First-principles data

We ran harmonic transition-state theory on RPBE//rev-vdW-DF2 on the loss of one H atom from adsorbed CH3C(CH3)C(CH3)CH3 to the Ru(10-11) surface, leaving CH3C(CH2)C(CH3)CH3* and H* and found that its lg(k_rev/s⁻¹) at 300 °C, site-normalised, unit coverages is 3.4 and its log10 of the reaction probability per gas-surface collision at 300 °C is -12.0.
When the loss of one H atom from adsorbed CH3OH to the Mo(110) surface, leaving CH2OH* and H*, at a fluorine precoverage of 7.1 atoms per nm² (surface cell area 1.12 nm²) is calculated with harmonic transition-state theory on r2SCAN+rVV10//rev-vdW-DF2 (remark: the same calculation in rev-vdW-DF2 missed its lab check on clean surfaces' barriers; the layer rearranges into a higher form than its reference, and a lower one may exist; the barrier may be too high, as the path starts above the reactants' lowest state), the lg(k_rev/s⁻¹) at 300 °C, site-normalised, unit coverages is 3.8.
When the surface reaction H2O(ads) + Br(ads) → HBr(ads) + OH(ads) on Si-terminated hexagonal MoSi2(10-11) is calculated with harmonic transition-state theory on r2SCAN+rVV10//rev-vdW-DF2 (remark: the same calculation in rev-vdW-DF2 missed its lab check on barriers), the lg(k_rev/s⁻¹) at 300 °C, site-normalised, unit coverages is 10.8.